DFT results

N on O's site with added F near the interface of amorphous SiO2 on amorphous InGaZnO4 (model 2), 6.4 Å into the amorphous InGaZnO4 from interface 1 / HISS (remark: one site in one model; a metastable level in HSE06; includes a wider rearrangement of the stack; the same calculation in HSE06 missed its lab check) / transition level above valence band of amorphous InGaZnO4 (+2/+1): 1.34 eV
gaseous InMe3⁺, doublet, cation of: trimethylindium (TMIn) / ωB97X-D3(BJ) / shortest In-C distance (center to ligand): 2.088 Å / longest In-C distance (center to ligand): 2.590 Å / smallest C-In-C angle: 96 degrees / largest C-In-C angle: 167 degrees